hybrid DFT (HSE06) run on BO3SbSr3 (space group P63/mmc, hexagonal) finished: calculated least direct gap = 3.02 eV, calculated band gap with spin-orbit coupling = 2.76 eV, calculated least direct gap with spin-orbit coupling = 2.90 eV
hybrid DFT (HSE06) run on Fe5NbO24P6 (space group P1, triclinic) finished: calculated least direct gap = 2.24 eV